learned potential, on a structure that it relaxed and DFT didn't run on LaNi2P2 (I4/mmm), (103) surface, slab: large finished: carbon adsorption energy predicted by a machine-learning interatomic potential on a structure optimised by the potential rather than by DFT = 3.64 eV, oxygen adsorption energy predicted by a machine-learning interatomic potential on a structure optimised by the potential rather than by DFT = -0.88 eV, MLIP-predicted adsorption energy difference (C minus O) at the MLIP-optimized geometry without DFT reoptimization = 4.516 eV
learned potential, on a structure that it relaxed and DFT didn't run on Fe5Ni7 (C2/m), (312) surface, slab: large finished: carbon adsorption energy predicted by a machine-learning interatomic potential on a structure optimised by the potential rather than by DFT = 2.20 eV, oxygen adsorption energy predicted by a machine-learning interatomic potential on a structure optimised by the potential rather than by DFT = -0.40 eV, MLIP-predicted adsorption energy difference (C minus O) at the MLIP-optimized geometry without DFT reoptimization = 2.60 eV
learned potential, on a structure that it relaxed and DFT didn't run on Co2FeGe (P4/mmm), (111) surface, slab: large finished: carbon adsorption energy predicted by a machine-learning interatomic potential on a structure optimised by the potential rather than by DFT = 2.43 eV, oxygen adsorption energy predicted by a machine-learning interatomic potential on a structure optimised by the potential rather than by DFT = 0.03 eV, MLIP-predicted adsorption energy difference (C minus O) at the MLIP-optimized geometry without DFT reoptimization = 2.399 eV